Relaxed structures from a DFT study of N on O's site near the interface of SiO2 on the polar faces of Al0.25Ga0.75N

They can include metastable forms and reference structures, such as a clean host or a free molecule. Learned potentials proposed many of the starting structures, and made any amorphous part.

A periodic cell (Al20Ga59H6N76O72Si33, charge -1), relaxed in r2SCAN:
266
Lattice="11.4786 0 0 -0.4415 11.4701 0 0.8757 -0.6175 24.9292" pbc="T T T"
N 2.299 8.839 0.441
N 8.496 7.175 0.485
N 4.625 11.062 0.584
N 9.404 4.155 0.679
N 6.242 4.892 0.742
N 3.296 5.716 0.72
N 0.161 6.445 0.702
N 5.423 7.93 0.684
N 1.035 3.393 0.845
N 10.757 9.564 0.839
N 7.787 10.324 0.836
N 1.881 0.415 0.859
N 10.376 1.132 0.923
N 7.227 1.903 0.862
N 4.135 2.695 0.948
Ga 10.294 7.713 1.234
Ga 4.095 9.299 1.218
Ga 3.745 0.847 1.312
Ga 11.155 4.699 1.341
Ga 8.033 5.406 1.256
Ga 1.921 7.032 1.269
Ga 7.222 8.514 1.307
Al 1.054 10.066 1.282
Ga 6.795 0.083 1.351
Ga 9.015 2.391 1.406
Ga 2.788 3.973 1.429
Al 5.021 6.172 1.378
Al 9.487 10.854 1.436
Al 0.595 1.655 1.457
Ga 5.912 3.168 1.5
N 8.038 5.451 3.24
N 10.277 7.724 3.208
N 4.11 9.228 3.217
N 1.105 9.986 3.195
N 6.779 0.09 3.297
N 3.73 0.856 3.281
N 0.63 1.647 3.317
N 8.978 2.407 3.345
N 11.173 4.692 3.282
N 5.01 6.22 3.275
N 1.976 7.016 3.252
N 7.163 8.486 3.252
N 9.448 10.797 3.304
N 5.914 3.208 3.408
N 2.811 4 3.358
Ga 1.952 0.331 3.882
Ga 10.328 1.126 3.934
Ga 9.395 4.211 3.93
Al 6.323 4.978 3.926
Al 3.266 5.751 3.911
Ga 0.166 6.485 3.879
Ga 8.519 7.225 3.897
Al 5.428 7.99 3.869
Al 2.385 8.764 3.885
Ga 10.786 9.505 3.867
Ga 7.666 10.276 3.92
Ga 4.578 11.024 3.921
Ga 7.215 1.875 3.972
Ga 4.127 2.656 3.95
Ga 1.034 3.437 3.951
N 1.942 0.344 5.821
N 6.33 4.975 5.816
N 3.237 5.761 5.809
N 0.19 6.456 5.846
N 8.529 7.25 5.844
N 5.419 8.03 5.775
N 2.408 8.744 5.805
N 10.78 9.517 5.807
N 10.324 1.116 5.86
N 7.198 1.841 5.902
N 4.121 2.653 5.884
N 0.999 3.448 5.877
N 9.447 4.216 5.871
N 7.627 10.313 5.869
N 4.604 11.012 5.881
Al 1.932 6.989 6.426
Al 6.772 0.09 6.493
Ga 3.703 0.844 6.486
Ga 0.618 1.625 6.484
Ga 8.988 2.397 6.472
Ga 5.906 3.188 6.501
Ga 2.787 3.963 6.462
Al 11.188 4.702 6.459
Ga 8.086 5.467 6.525
Ga 5.016 6.251 6.51
Ga 10.308 7.75 6.47
Ga 7.181 8.511 6.505
Al 4.145 9.258 6.456
Ga 1.059 10.036 6.466
Ga 9.436 10.785 6.458
N 11.19 4.674 8.336
N 1.935 6.967 8.321
N 6.769 0.11 8.38
N 3.678 0.891 8.432
N 0.655 1.581 8.417
N 8.987 2.383 8.384
N 5.876 3.227 8.45
N 2.82 3.923 8.392
N 10.284 7.778 8.409
N 4.183 9.235 8.363
N 1.071 10.1 8.422
N 9.444 10.771 8.379
N 8.042 5.446 8.47
N 5.067 6.247 8.498
N 7.139 8.483 8.458
Ga 2.384 8.766 8.928
Ga 10.315 1.091 9.017
Ga 7.223 1.903 9.05
Al 4.125 2.679 8.951
Ga 1.036 3.395 9.043
Ga 9.425 4.165 9.03
Ga 3.278 5.691 9.04
Ga 0.123 6.47 8.953
Ga 7.673 10.285 9.03
Ga 4.571 11.047 9.036
Al 1.961 0.374 9.056
Al 6.329 4.952 9.144
Ga 8.521 7.246 9.114
Ga 10.773 9.552 9.107
Al 5.428 8.014 9.158
N 4.097 2.73 10.785
N 10.316 1.107 10.9
N 9.442 4.109 10.933
N 0.162 6.491 10.871
N 2.366 8.693 10.861
N 7.7 10.283 10.921
N 1.998 0.395 10.996
N 7.273 1.91 10.998
N 1.007 3.322 10.979
N 3.209 5.727 11.021
N 8.54 7.245 11.048
N 4.534 11.028 11.009
N 6.324 4.932 11.1
N 5.338 8.076 11.135
N 10.826 9.584 11.075
Al 1.88 6.96 11.199
Ga 6.812 0.095 11.549
Ga 3.808 0.999 11.508
Ga 11.205 4.673 11.531
Al 0.554 1.553 11.58
Al 9.055 2.365 11.587
Ga 5.836 3.077 11.59
Ga 1.166 10.058 11.571
Ga 2.756 3.895 11.659
Ga 8.175 5.413 11.67
Ga 10.336 7.76 11.743
Ga 7.218 8.549 11.702
Al 3.951 9.345 11.665
Ga 9.421 10.828 11.733
Ga 4.985 6.222 11.799
O 5.081 1.987 13.041
O 2.693 9.752 13.113
O 11.791 1.065 13.22
H 2.81 3.797 13.178
O 6.848 -0.157 13.31
O 9.394 2.225 13.271
O 11.401 5.142 13.27
H 10.547 7.842 13.256
O 8.702 5.262 13.389
O 7.437 8.86 13.478
O 4.99 6.028 13.627
N 9.129 11.007 13.655
Si 10.319 1.063 13.955
Si 7.547 10.394 14.021
Si 10.095 5.244 14.195
Si 5.222 2.272 14.65
O 3.281 7.699 14.617
Si 3.015 9.284 14.683
O 6.397 3.42 14.773
O 4.391 10.048 14.943
Si 4.15 6.363 14.959
O 3.75 2.723 15.155
O 10.101 6.576 15.166
O 10.172 4.046 15.27
O 3.009 5.239 15.26
O 10.638 1.474 15.508
O 5.63 1.024 15.577
O 6.949 10.466 15.563
O 1.167 3.254 15.697
Si 2.701 3.751 15.824
O 1.888 9.539 15.82
Si 5.417 10.916 15.842
O 7.76 5.598 15.901
Si 11.077 2.955 16.012
Si 7.137 4.079 16.065
O 5.056 6.597 16.329
Si 8.957 6.683 16.281
O 8.636 8.275 16.53
O 8.145 3.015 16.75
O 10.925 9.67 16.663
O 5.935 4.279 17.146
Si 0.973 9.398 17.162
Si 9.469 9.41 17.348
O 2.994 3.781 17.397
O 4.932 10.577 17.35
O 10.642 3.067 17.591
O 8.615 10.761 17.648
Si 5.599 5.778 17.656
O 9.479 6.193 17.741
O 1.076 7.938 17.914
Si 9.087 2.976 18.079
O 1.457 10.534 18.241
O 6.925 6.293 18.491
Si 3.144 4.618 18.744
O 4.396 5.652 18.722
Si 5.39 -0.446 18.895
O 8.889 1.606 18.897
Si 8.438 5.792 18.916
O 9.872 8.919 18.851
Si 8.481 0.056 18.976
O 1.837 5.546 18.975
O 4.495 0.901 19.1
O 8.591 4.181 19.069
O 6.908 -0.049 19.205
Si 1.388 7.07 19.272
Si 1.699 -0.365 19.758
O 3.409 3.447 19.818
O 4.458 9.741 19.786
O 2.111 1.187 19.96
O 2.608 7.824 20.018
Si 3.596 1.863 20.066
Si 9.963 9.849 20.184
O 11.204 10.876 20.179
O 8.907 6.51 20.285
O 11.584 6.887 20.27
O 8.672 10.797 20.286
Si 3.28 9.119 20.714
O 2.159 10.282 20.819
Si 10.193 7.132 21.051
O 10.064 8.725 21.325
O 4.355 1.891 21.491
O 5.791 -0.265 22.084
O 3.654 8.665 22.238
Si 5.257 1.156 22.585
O 10.111 6.46 22.56
O 5.35 4.173 23.237
O 1.561 7.316 23.235
O 6.158 8.634 23.157
O 11.486 4.278 23.279
O 2.757 4.705 23.34
O 6.459 1.93 23.36
O 10.208 1.915 23.373
O 8.785 4.099 23.374
O 7.406 6.253 23.394
O 1.555 0.882 23.488
O 4.69 6.602 23.533
Si 2.705 8.384 23.544
Ga 6.024 10.372 23.527
O 8.21 -0.563 23.56
O 8.742 8.33 23.562
O 10.345 10.35 23.609
O 4.136 0.659 23.728
Ga 7.024 3.711 23.726
Ga 1.193 5.576 23.678
Si 8.964 6.744 23.673
O 2.009 9.867 23.663
Si 10.214 3.46 23.792
Si 4.208 5.072 23.848
Si 6.157 7.234 23.837
Ga 11.289 0.592 23.875
Si 2.724 -0.052 24.029
Si 8.873 9.858 23.993
H 1.941 2.766 24.749
H 11.578 9.039 24.747
H 8.065 1.256 24.766
H 5.099 2.12 24.864

A periodic cell (Al20Ga59H6N76O72Si33, net moment 1 μB), relaxed in r2SCAN:
266
Lattice="11.4786 0 0 -0.4415 11.4701 0 0.8757 -0.6175 24.9292" pbc="T T T"
N 2.294 8.831 0.446
N 8.492 7.168 0.488
N 4.622 11.055 0.584
N 9.401 4.148 0.684
N 6.239 4.885 0.747
N 3.292 5.709 0.722
N 0.157 6.438 0.706
N 5.419 7.924 0.685
N 1.031 3.386 0.849
N 10.752 9.556 0.844
N 7.782 10.317 0.84
N 1.876 0.407 0.866
N 10.372 1.125 0.929
N 7.223 1.895 0.867
N 4.131 2.688 0.953
Ga 10.29 7.705 1.233
Ga 4.091 9.292 1.216
Ga 3.742 0.839 1.309
Ga 11.152 4.691 1.341
Ga 8.029 5.398 1.255
Ga 1.918 7.024 1.269
Ga 7.217 8.507 1.306
Al 1.049 10.058 1.284
Ga 6.79 0.076 1.35
Ga 9.011 2.384 1.407
Ga 2.784 3.966 1.429
Al 5.018 6.165 1.377
Al 9.483 10.847 1.437
Al 0.591 1.648 1.46
Ga 5.909 3.161 1.501
N 8.035 5.442 3.243
N 10.274 7.715 3.212
N 4.106 9.22 3.22
N 1.101 9.977 3.2
N 6.775 0.082 3.301
N 3.726 0.848 3.284
N 0.626 1.638 3.322
N 11.169 4.683 3.286
N 5.007 6.212 3.278
N 1.972 7.007 3.256
N 7.16 8.478 3.256
N 9.444 10.789 3.309
N 8.974 2.398 3.35
N 5.91 3.199 3.413
N 2.808 3.99 3.362
Ga 1.95 0.322 3.879
Ga 10.324 1.117 3.932
Ga 4.122 2.646 3.946
Ga 1.031 3.429 3.95
Ga 9.392 4.203 3.928
Al 6.32 4.969 3.922
Al 3.263 5.742 3.908
Ga 0.163 6.476 3.875
Ga 8.515 7.216 3.893
Al 5.424 7.982 3.865
Al 2.382 8.755 3.882
Ga 10.781 9.496 3.864
Ga 7.662 10.267 3.917
Ga 4.574 11.015 3.917
Ga 7.211 1.866 3.97
N 1.94 0.335 5.825
N 6.328 4.966 5.819
N 3.235 5.75 5.811
N 8.525 7.239 5.848
N 5.416 8.02 5.778
N 2.405 8.733 5.81
N 10.775 9.507 5.811
N 10.321 1.106 5.866
N 7.195 1.831 5.907
N 4.118 2.642 5.887
N 0.997 3.439 5.881
N 9.444 4.207 5.875
N 0.187 6.446 5.85
N 7.624 10.303 5.874
N 4.601 11.002 5.885
Al 1.929 6.976 6.421
Al 4.143 9.249 6.45
Al 6.768 0.08 6.487
Ga 3.702 0.834 6.48
Ga 0.617 1.616 6.476
Ga 8.985 2.39 6.464
Ga 5.901 3.179 6.493
Ga 2.785 3.952 6.456
Al 11.185 4.691 6.455
Ga 8.083 5.456 6.52
Ga 5.013 6.24 6.503
Ga 10.305 7.739 6.461
Ga 7.178 8.499 6.496
Ga 1.056 10.025 6.456
Ga 9.433 10.775 6.452
N 11.187 4.663 8.34
N 1.933 6.952 8.323
N 6.765 0.099 8.384
N 3.678 0.877 8.438
N 0.654 1.571 8.419
N 8.985 2.374 8.385
N 5.872 3.217 8.45
N 2.819 3.91 8.393
N 10.28 7.767 8.409
N 4.181 9.225 8.365
N 1.068 10.087 8.421
N 9.441 10.762 8.386
N 8.041 5.433 8.474
N 5.065 6.236 8.499
N 7.136 8.47 8.46
Al 4.123 2.667 8.947
Ga 0.12 6.46 8.942
Ga 2.382 8.752 8.912
Al 1.96 0.361 9.045
Ga 10.316 1.088 8.994
Ga 7.216 1.898 9.031
Ga 1.038 3.387 9.034
Ga 9.423 4.155 9.026
Ga 3.279 5.677 9.032
Ga 7.665 10.27 9.009
Ga 4.567 11.033 9.029
Al 6.326 4.941 9.139
Ga 8.518 7.232 9.105
Al 5.424 7.999 9.148
Ga 10.775 9.537 9.085
N 4.096 2.716 10.787
N 2.363 8.677 10.847
N 10.317 1.104 10.897
N 9.443 4.091 10.941
N 0.156 6.485 10.868
N 7.692 10.271 10.919
N 1.995 0.378 10.995
N 7.268 1.9 10.986
N 1.006 3.312 10.977
N 3.209 5.714 11.021
N 8.538 7.232 11.048
N 4.539 11.011 11.029
N 6.323 4.92 11.103
N 5.339 8.066 11.137
N 10.824 9.575 11.076
Al 1.88 6.945 11.183
Ga 6.806 0.093 11.52
Ga 3.803 0.987 11.502
Ga 11.209 4.669 11.523
Al 0.567 1.546 11.555
Al 9.038 2.352 11.562
Ga 5.831 3.069 11.589
Ga 1.176 10.038 11.564
Ga 9.42 10.822 11.621
Ga 2.758 3.885 11.66
Ga 8.169 5.398 11.669
Ga 10.334 7.74 11.736
Ga 7.212 8.524 11.677
Al 3.941 9.321 11.653
Ga 4.981 6.206 11.802
O 5.098 1.975 13.048
O 2.655 9.737 13.098
O 11.795 1.068 13.215
H 2.812 3.784 13.18
O 6.983 -0.064 13.303
O 9.323 2.122 13.273
O 11.408 5.143 13.262
H 10.517 7.861 13.255
O 8.712 5.251 13.385
O 7.435 8.852 13.475
O 5.001 6.042 13.631
N 9.076 11.056 13.648
Si 10.374 1.125 13.987
Si 7.467 10.342 14.069
Si 10.105 5.244 14.192
O 3.307 7.722 14.624
Si 5.229 2.287 14.653
Si 2.995 9.296 14.675
O 6.403 3.432 14.772
O 4.356 10.115 14.892
Si 4.164 6.377 14.967
O 3.755 2.734 15.154
O 10.178 4.011 15.231
O 10.117 6.56 15.176
O 3.018 5.254 15.258
O 10.676 1.483 15.531
O 5.649 1.041 15.586
O 6.875 10.426 15.583
O 1.181 3.275 15.713
Si 2.72 3.77 15.836
O 1.881 9.551 15.819
O 7.769 5.604 15.892
Si 5.349 10.932 15.871
Si 11.098 2.985 16.041
Si 7.139 4.091 16.068
O 5.064 6.607 16.337
Si 8.965 6.679 16.287
O 8.65 8.278 16.511
O 10.925 9.674 16.645
O 8.153 3.026 16.742
O 5.94 4.29 17.147
Si 0.97 9.404 17.168
O 3.017 3.793 17.404
Si 9.478 9.406 17.35
O 4.838 10.577 17.354
O 10.638 3.095 17.602
O 8.618 10.759 17.619
Si 5.6 5.787 17.668
O 9.479 6.195 17.747
O 1.07 7.944 17.912
Si 9.077 2.985 18.085
O 1.44 10.545 18.243
O 6.93 6.306 18.489
O 4.401 5.659 18.735
Si 3.146 4.627 18.759
O 9.879 8.922 18.848
Si 5.362 -0.441 18.906
O 8.887 1.601 18.876
Si 8.436 5.798 18.926
Si 8.474 0.051 18.951
O 1.835 5.554 18.967
O 6.897 -0.059 19.137
O 4.488 0.913 19.12
O 8.578 4.184 19.072
Si 1.383 7.076 19.275
Si 1.686 -0.358 19.768
O 3.396 3.454 19.831
O 4.451 9.746 19.799
O 2.099 1.193 19.967
O 2.605 7.829 20.014
Si 3.583 1.871 20.087
Si 9.953 9.852 20.187
O 11.188 10.885 20.182
O 8.906 6.515 20.29
O 11.579 6.895 20.27
O 8.651 10.789 20.261
Si 3.27 9.121 20.724
O 2.146 10.282 20.821
Si 10.193 7.135 21.061
O 10.052 8.729 21.325
O 4.337 1.895 21.511
O 5.793 -0.259 22.078
O 3.646 8.665 22.244
Si 5.25 1.154 22.595
O 10.11 6.459 22.564
O 5.351 4.175 23.235
O 1.558 7.306 23.236
O 6.152 8.63 23.155
O 11.481 4.271 23.281
O 2.754 4.695 23.342
O 6.451 1.928 23.371
O 10.202 1.908 23.378
O 8.782 4.098 23.379
O 7.401 6.247 23.394
O 1.552 0.875 23.494
O 4.681 6.6 23.537
Ga 6.02 10.369 23.521
O 8.207 -0.569 23.561
O 8.737 8.323 23.566
Si 2.699 8.376 23.551
O 10.342 10.344 23.614
O 4.135 0.64 23.736
Ga 7.022 3.709 23.728
Ga 1.191 5.567 23.68
Si 8.959 6.737 23.677
O 1.999 9.857 23.671
Si 10.211 3.453 23.795
Si 4.205 5.067 23.848
Si 6.151 7.229 23.836
Ga 11.285 0.587 23.878
Si 2.718 -0.062 24.034
Si 8.868 9.851 23.997
H 8.061 1.25 24.77
H 1.937 2.757 24.753
H 11.574 9.032 24.752
H 5.1 2.114 24.869

A periodic cell (Al20Ga59H6N76O72Si33, charge +1), relaxed in r2SCAN:
266
Lattice="11.4786 0 0 -0.4415 11.4701 0 0.8757 -0.6175 24.9292" pbc="T T T"
N 8.49 7.165 0.492
N 2.294 8.827 0.451
N 4.621 11.052 0.592
N 9.4 4.145 0.692
N 3.291 5.705 0.729
N 0.156 6.434 0.712
N 5.417 7.921 0.69
N 6.238 4.884 0.754
N 7.781 10.314 0.848
N 1.877 0.404 0.872
N 10.37 1.121 0.937
N 7.222 1.893 0.874
N 1.03 3.383 0.857
N 10.75 9.553 0.852
N 4.129 2.684 0.957
Ga 10.288 7.701 1.235
Ga 4.089 9.288 1.219
Ga 3.741 0.836 1.314
Ga 11.151 4.688 1.346
Ga 8.029 5.396 1.258
Ga 1.916 7.022 1.272
Ga 7.216 8.504 1.308
Al 1.048 10.055 1.286
Ga 6.79 0.073 1.355
Ga 9.011 2.381 1.411
Ga 2.782 3.963 1.434
Al 5.016 6.164 1.383
Al 9.481 10.844 1.442
Al 0.59 1.645 1.463
Ga 5.907 3.158 1.504
N 10.273 7.713 3.219
N 4.105 9.218 3.227
N 1.1 9.976 3.207
N 6.774 0.079 3.309
N 3.725 0.846 3.291
N 0.625 1.636 3.329
N 11.169 4.682 3.295
N 8.034 5.44 3.251
N 5.006 6.21 3.286
N 1.971 7.005 3.264
N 7.159 8.475 3.263
N 9.443 10.786 3.318
N 8.973 2.396 3.359
N 5.909 3.196 3.419
N 2.807 3.988 3.369
Ga 1.949 0.32 3.881
Ga 10.324 1.115 3.934
Ga 4.121 2.644 3.949
Ga 9.391 4.2 3.929
Al 6.319 4.967 3.925
Al 3.261 5.741 3.911
Ga 0.163 6.475 3.877
Ga 8.514 7.213 3.896
Al 5.423 7.98 3.868
Al 2.381 8.753 3.885
Ga 10.782 9.493 3.865
Ga 7.661 10.264 3.919
Ga 4.572 11.012 3.92
Ga 7.21 1.863 3.973
Ga 1.03 3.427 3.952
N 1.938 0.335 5.832
N 6.326 4.965 5.826
N 3.232 5.75 5.818
N 5.414 8.019 5.786
N 2.403 8.733 5.818
N 10.774 9.507 5.819
N 10.32 1.104 5.874
N 7.193 1.829 5.915
N 4.116 2.641 5.893
N 0.995 3.437 5.888
N 9.442 4.205 5.884
N 0.184 6.447 5.859
N 8.524 7.237 5.857
N 7.623 10.3 5.883
N 4.599 11.001 5.892
Al 1.927 6.977 6.423
Al 6.765 0.077 6.489
Ga 3.701 0.833 6.482
Ga 0.617 1.615 6.478
Ga 8.982 2.388 6.464
Ga 5.898 3.178 6.492
Ga 2.784 3.952 6.457
Al 11.184 4.692 6.455
Ga 8.08 5.454 6.519
Ga 5.01 6.239 6.503
Ga 10.303 7.739 6.462
Ga 7.175 8.496 6.498
Al 4.141 9.249 6.453
Ga 1.055 10.026 6.458
Ga 9.431 10.774 6.453
N 11.185 4.667 8.346
N 1.93 6.955 8.331
N 6.764 0.095 8.394
N 3.677 0.877 8.444
N 0.651 1.572 8.428
N 8.984 2.372 8.392
N 2.816 3.911 8.397
N 10.276 7.773 8.42
N 4.179 9.225 8.373
N 1.065 10.091 8.429
N 9.439 10.762 8.394
N 5.871 3.215 8.454
N 8.04 5.433 8.483
N 5.062 6.235 8.504
N 7.135 8.467 8.471
Ga 0.122 6.463 8.939
Ga 2.379 8.756 8.916
Ga 10.318 1.087 8.999
Ga 7.211 1.898 9.03
Al 4.121 2.667 8.95
Ga 1.038 3.388 9.032
Ga 9.425 4.154 9.021
Ga 3.276 5.677 9.034
Ga 7.665 10.267 9.013
Ga 4.562 11.033 9.032
Al 1.961 0.363 9.054
Al 6.319 4.939 9.139
Ga 8.518 7.23 9.107
Ga 10.78 9.542 9.091
Al 5.418 7.996 9.152
N 4.088 2.721 10.791
N 10.31 1.105 10.905
N 9.442 4.09 10.941
N 0.146 6.502 10.873
N 2.355 8.686 10.852
N 7.688 10.267 10.925
N 1.995 0.389 11.007
N 7.261 1.901 10.992
N 0.996 3.32 10.978
N 3.2 5.717 11.025
N 4.534 11.014 11.038
N 6.315 4.92 11.106
N 8.533 7.231 11.064
N 5.331 8.065 11.145
N 10.822 9.591 11.091
Al 1.877 6.954 11.186
Ga 6.797 0.094 11.511
Ga 3.804 0.998 11.529
Ga 11.207 4.678 11.519
Al 0.566 1.553 11.563
Al 9.022 2.353 11.568
Ga 5.82 3.071 11.593
Ga 1.182 10.053 11.591
Ga 2.752 3.891 11.662
Ga 8.147 5.395 11.672
Ga 10.327 7.747 11.731
Ga 7.194 8.528 11.686
Al 3.933 9.323 11.661
Ga 9.405 10.826 11.654
Ga 4.968 6.207 11.811
O 5.079 1.953 13.045
O 2.632 9.755 13.1
O 11.782 1.066 13.221
H 2.787 3.78 13.182
O 7.003 -0.039 13.301
O 9.324 2.137 13.283
O 11.383 5.163 13.255
H 10.483 7.914 13.262
O 8.694 5.178 13.381
O 7.417 8.867 13.481
O 4.994 6.035 13.635
N 9.056 11.074 13.639
Si 10.364 1.113 14.002
Si 7.476 10.355 14.084
Si 10.09 5.23 14.198
O 3.291 7.721 14.593
Si 5.207 2.281 14.655
Si 2.981 9.296 14.675
O 6.384 3.422 14.759
O 4.354 10.107 14.872
Si 4.142 6.377 14.965
O 3.734 2.735 15.141
O 10.068 6.573 15.138
O 10.182 4.013 15.243
O 2.996 5.253 15.248
O 10.661 1.481 15.54
O 5.624 1.034 15.584
O 6.86 10.441 15.584
O 1.17 3.267 15.721
Si 2.707 3.771 15.839
O 1.878 9.547 15.824
O 7.742 5.61 15.861
Si 5.326 10.926 15.876
Si 11.091 2.979 16.059
Si 7.116 4.094 16.056
O 5.034 6.616 16.336
Si 8.929 6.688 16.273
O 8.632 8.289 16.496
O 10.918 9.665 16.638
O 8.14 3.039 16.729
O 5.916 4.298 17.13
Si 0.961 9.399 17.173
Si 9.469 9.408 17.344
O 4.801 10.563 17.348
O 3.016 3.797 17.401
O 10.619 3.092 17.611
O 8.615 10.765 17.606
Si 5.578 5.792 17.664
O 9.456 6.191 17.723
O 1.063 7.938 17.91
Si 9.052 2.988 18.082
O 1.427 10.54 18.246
O 6.916 6.313 18.47
O 4.389 5.658 18.74
Si 3.135 4.625 18.763
O 9.863 8.92 18.841
Si 5.34 -0.449 18.901
Si 8.456 0.048 18.938
O 8.853 1.603 18.866
Si 8.419 5.802 18.915
O 1.821 5.548 18.967
O 6.88 -0.075 19.11
O 4.474 0.911 19.115
O 8.553 4.189 19.064
Si 1.372 7.071 19.277
Si 1.668 -0.364 19.771
O 3.383 3.449 19.831
O 4.434 9.747 19.806
O 2.084 1.187 19.968
O 2.595 7.821 20.019
Si 3.566 1.866 20.083
Si 9.933 9.85 20.182
O 8.631 10.788 20.25
O 11.169 10.882 20.179
O 8.894 6.517 20.276
O 11.565 6.897 20.267
Si 3.253 9.116 20.727
O 2.125 10.273 20.826
Si 10.177 7.135 21.055
O 10.028 8.728 21.322
O 4.321 1.884 21.509
O 5.817 -0.249 22.079
O 3.637 8.669 22.249
Si 5.24 1.154 22.592
O 10.097 6.456 22.557
O 5.348 4.167 23.241
O 1.555 7.299 23.241
O 6.14 8.628 23.161
O 11.48 4.268 23.288
O 6.436 1.937 23.369
O 10.196 1.903 23.39
O 8.785 4.099 23.385
O 2.751 4.684 23.353
O 7.395 6.24 23.4
O 1.552 0.875 23.504
O 4.68 6.591 23.538
Ga 6.018 10.365 23.532
O 8.204 -0.57 23.572
O 8.726 8.319 23.574
Si 2.692 8.373 23.555
O 10.34 10.338 23.623
O 4.138 0.618 23.732
Ga 7.026 3.725 23.733
Ga 1.19 5.561 23.683
Si 8.954 6.732 23.677
O 1.987 9.85 23.684
Si 10.211 3.449 23.801
Si 6.147 7.226 23.84
Ga 11.284 0.582 23.882
Si 4.2 5.061 23.856
Si 2.714 -0.069 24.04
Si 8.866 9.847 24.003
H 8.067 1.246 24.777
H 1.935 2.756 24.76
H 11.571 9.03 24.76
H 5.096 2.112 24.873
